Simulation summary

| compound | space group | case | theory | computed VBM–CBM gap [eV] |
|---|---|---|---|---|
| Ge2VSbTe5 | P3m1 | - | revPBE | 0.00 |
| AlCl3 | C2/m | -0.5% uniaxial strain along [010] | GW (G0W0@PBE) | 7.85 |
| KInS2 | I-42d | - | HSE06@PBE | 2.90 |
| CdPO3 | R3 | -1.2% uniaxial strain along [0001] | PBE0@PBE | 3.01 |
| ZnCdSeTe | Pmm2 | -1% uniaxial strain along [010] | HSEsol | 1.48 |
| PtNiAl2 | P4/mmm | +2.25% shear strain between [010] and [001] | DFT (LDA) | 0.00 |
| AlCd2 | I4/mmm | - | DFT-PBEsol | 0.00 |
| Ge11C | P3m1 | - | DFT-PBEsol | 0.00 |
| LaB6 | Pm-3m | +3% biaxial strain in the (001) plane, other dimensions held | DFT-PBEsol | 0.00 |
| NiHgO4 | Amm2 | - | DFT (LDA) | 0.00 |
| AgBr | - | free-standing 2D crystal | vdW-DF | 2.08 |
| Li2HgSiTe4 | I-42m | - | DFT (r2SCAN) | 1.16 |